Simulation summary

When CuDyS2 (Pnma, no. 62) is calculated with r2SCAN meta-GGA, the formation energy is -1.6 eV/atom.

When Au2Bi2Cs3K (Pm, no. 6) is calculated with r²SCAN+rVV10, the formation energy is -0.5 eV/atom.

When O2Se (P212121, no. 19) is calculated with r²SCAN+rVV10, the formation energy is -0.7 eV/atom. Experiment gives O2Se (P42/mbc) a formation enthalpy of -230 kJ/mol, or -0.795 eV/atom (298 K).

We ran r2SCAN meta-GGA on TiGaGe (Cmcm) and found that its formation energy is -0.5 eV/atom.

When InRu5Sc6 (Immm, no. 71) is calculated with r2SCAN meta-GGA, the formation energy is -0.6 eV/atom.

When AsRuSc (P-62m, no. 189) is calculated with r2SCAN meta-GGA, the formation energy is -1.1 eV/atom.

We ran r2SCAN meta-GGA on Ba2Ir7O18 (P-1, no. 2) and found that its formation energy is -1.3 eV/atom.

We ran r²SCAN+rVV10 on Bi3LaZr (Pbcm, no. 57) and found that its formation energy is -0.7 eV/atom.

We ran r2SCAN meta-GGA on MnZr5N6 (C2/m) and found that its formation energy is -1.7 eV/atom.

When F7Fr3Rh (P4/mbm, no. 127) is calculated with r2SCAN meta-GGA, the formation energy is -2.5 eV/atom.

When MgN2O6 (Pca21, no. 29) is calculated with r2SCAN meta-GGA, the formation energy is -0.9 eV/atom. Experiment gives MgN2O6 (Pa-3) a formation enthalpy of -188.97 kcal/mol (298 K).

We ran r2SCAN meta-GGA on B2Ni2Ta (Cmc21, no. 36) and found that its formation energy is -0.5 eV/atom.

When Ba3In9Mg2 (Immm, no. 71) is calculated with r2SCAN meta-GGA, the formation energy is -0.5 eV/atom.

When Ba3CoO9Sn2 (P-3m1, no. 164) is calculated with r²SCAN+U, the formation energy is -2.3 eV/atom.

When Eu2H6Ir (Fm-3m, no. 225) is calculated with r2SCAN meta-GGA, the formation energy is -0.7 eV/atom.

We ran r2SCAN meta-GGA on Rh6WZn5 (Cmmm, no. 65) and found that its formation energy is -0.5 eV/atom.

When B2CrHf (Amm2, no. 38) is calculated with r2SCAN meta-GGA, the formation energy is -0.6 eV/atom.

We ran r2SCAN meta-GGA on CaLaZn10 (Pmmm, no. 47) and found that its formation energy is -0.3 eV/atom.

When Bi2La6Ni (P-62m, no. 189) is calculated with r²SCAN+rVV10, the formation energy is -0.6 eV/atom.

We ran r2SCAN meta-GGA on F6KNaPt (P312, no. 149) and found that its formation energy is -2.3 eV/atom.

When KMnO8W2 (C2/m, no. 12) is calculated with r²SCAN+U, the formation energy is -2.2 eV/atom.

We ran r2SCAN meta-GGA on Ba3Pt2Zn (Pnma, no. 62) and found that its formation energy is -0.7 eV/atom.

When CrKO8Se2 (C2/m, no. 12) is calculated with r2SCAN meta-GGA, the formation energy is -1.3 eV/atom.

We ran r2SCAN meta-GGA on CaO8ThV2 (I-4m2, no. 119) and found that its formation energy is -3.2 eV/atom.

We ran r2SCAN meta-GGA on AuBaPtSn2 (P4/nmm, no. 129) and found that its formation energy is -0.8 eV/atom.

When Cl5CuRbTl2 (I4/mcm, no. 140) is calculated with r²SCAN+rVV10, the formation energy is -1.3 eV/atom.

When Ge2Ir2Mg (P4/nmm, no. 129) is calculated with r2SCAN meta-GGA, the formation energy is -0.4 eV/atom.

We ran r2SCAN meta-GGA on Al4AmO12Pr3 (C2, no. 5) and found that its formation energy is -3.5 eV/atom.

We ran r2SCAN meta-GGA on SrPtGa (Pnma) and found that its formation energy is -0.9 eV/atom.

When CsRb2AlF6 (R-3m) is calculated with r2SCAN meta-GGA, the formation energy is -3.4 eV/atom.

When C13H12Cl2N2OZn (P-1, no. 2) is calculated with r²SCAN+rVV10, the formation energy is -0.2 eV/atom.

When F6IrNaTl2 (Fm-3m, no. 225) is calculated with r2SCAN meta-GGA, the formation energy is -2.1 eV/atom.